First-principles data

* monoclinic PON3H6 (P21/c): r2SCAN+rVV10 shifted to the HSE06 gap onset of direct absorption at 1 per μm 7.02 eV, theoretical onset above band gap 0.49 eV, onset of direct absorption at 10 per μm 8.29 eV, direct absorption at 589 nm 0.00 per μm, efficiency of an ideal solar cell 0.5 μm thick by direct absorption 0.0 %
* ScFeB4 (Pbam): r2SCAN elastic constant (C11) 555 GPa, elastic constant (C12) 124 GPa, elastic constant (C13) 93.4 GPa, elastic constant (C22) 553 GPa, elastic constant (C23) 98.8 GPa, elastic constant (C33) 442 GPa